With EV93, we obtain for zinc tantalum vanadium oxide (ZnTaVO$_6$) [Cm] (remark: doubtful) an average electron effective mass of 3.09 mₑ.
Calculations on ordered Sn$_{0.25}$Ge$_{0.5}$Si$_{0.25}$Te$_{1.25}$S$_{0.75}$ [P1] with PBEsol yield an average electron effective mass of 0.67 mₑ.
With BEEF-vdW, we obtain for silver scandium aluminum oxide (Ag$_3$ScAl$_2$O$_6$) [C2/m] an average electron effective mass of 0.48 mₑ.
Calculations on Ag$_2$TeI$_6$ [R-3] with TASK (remark: doubtful) yield an average electron effective mass of 3.25 mₑ.
With r2SCAN+D3(BJ), we obtain for ordered In$_{1.5}$Ga$_{0.5}$Te$_5$ [Cm] an average electron effective mass of 0.25 mₑ.
With PBEsol, we obtain for CsTl2NbTe2Se2 [Fmm2] (remark: doubtful) an average electron effective mass of 0.44 mₑ.
Calculations on Sc4Ga2Ge3O15 [Cc] with r²SCAN yield an average electron effective mass of 0.47 mₑ.
Calculations on Sr$_3$BeN$_2$O [P4/mmm] with LDA yield an average electron effective mass of 0.29 mₑ.
Calculations on SnAt$_2$ [P6$_3$mc] with r²SCAN yield an average electron effective mass of 0.21 mₑ.
Calculations on Fe$_4$As$_3$PSe$_4$ [P1] with PBEsol yield an average electron effective mass of 2.63 mₑ.
Calculations on lithium beryllium arsenide (LiBeAs) [P6$_3$mc] with r²SCAN yield an average electron effective mass of 0.39 mₑ.
With r2SCAN+D3(BJ), we obtain for HfSn4S9Se [Cm] (remark: doubtful) an average electron effective mass of 0.83 mₑ.
With PBEsol+D3, we obtain for Bi$_3$Sb$_5$O$_{14}$ [P1] an average electron effective mass of 1.16 mₑ.
Calculations on BaHSeI [Cmc2$_1$] with PBEsol+D3(BJ) yield an average electron effective mass of 0.38 mₑ.
Calculations on HgPF$_6$Br [P1] with HSE12+SOC yield an average electron effective mass of 0.46 mₑ.
With PBEsol, we obtain for Zn$_2$SiF$_8$ [C2/m] an average electron effective mass of 0.51 mₑ.